Crystal; Space group; Theory; Result
Ba₂UNbO₆; C2/m; r2SCAN+U; "mean Bader basin volume (Ba) 23.3 Å³; mean Bader basin volume (U) 16.5 Å³; mean Bader basin volume (Nb) 9.9 Å³; mean Bader basin volume (O) 13.9 Å³"
HfCu2P2; P-3m1; r2SCAN; "mean Bader basin volume (Hf) 13.0 Å³; mean Bader basin volume (Cu) 12.1 Å³; mean Bader basin volume (P) 19.4 Å³"
Ag₂F₃; R-3c; r2SCAN; "mean Bader basin volume (Ag) 16.8 Å³; mean Bader basin volume (F) 14.1 Å³"
WOF3; P212121; r2SCAN+U; "mean Bader basin volume (W) 9.7 Å³; mean Bader basin volume (O) 14.0 Å³; mean Bader basin volume (F) 13.9 Å³"
FeSnRuO₆; P4₂nm; r2SCAN+U; "mean Bader basin volume (Fe) 7.6 Å³; mean Bader basin volume (Sn) 9.8 Å³; mean Bader basin volume (Ru) 9.8 Å³; mean Bader basin volume (O) 12.1 Å³"
Sc₆SiTe₃Se₂; C2/m; r2SCAN; "mean Bader basin volume (Sc) 12.0 Å³; mean Bader basin volume (Si) 31.3 Å³; mean Bader basin volume (Te) 37.1 Å³; mean Bader basin volume (Se) 30.3 Å³"
Zr₂Mn₃; Fdd2; r2SCAN; "mean Bader basin volume (Zr) 16.9 Å³; mean Bader basin volume (Mn) 18.7 Å³"
Y3NiSn3Ge2; P-62m; r2SCAN; "mean Bader basin volume (Y) 16.7 Å³; mean Bader basin volume (Ni) 16.3 Å³; mean Bader basin volume (Sn) 26.0 Å³; mean Bader basin volume (Ge) 27.6 Å³"
Y₄Pd₃Cu; Pmm2; r2SCAN; "mean Bader basin volume (Y) 16.6 Å³; mean Bader basin volume (Pd) 28.7 Å³; mean Bader basin volume (Cu) 24.9 Å³"
C₆H₅N₃O₃; P2₁/c; r2SCAN+rVV10; "mean Bader basin volume (C) 10.2 Å³; mean Bader basin volume (H) 4.4 Å³; mean Bader basin volume (O) 15.7 Å³; mean Bader basin volume (N) 13.7 Å³"
MgMoO₄; C2/c; r2SCAN+rVV10; "mean Bader basin volume (Mg) 4.8 Å³; mean Bader basin volume (Mo) 9.1 Å³; mean Bader basin volume (O) 14.0 Å³"
schafarzikite-type MgSb₂O₄; -; r2SCAN; "mean Bader basin volume (Mg) 4.6 Å³; mean Bader basin volume (Sb) 22.4 Å³; mean Bader basin volume (O) 14.6 Å³"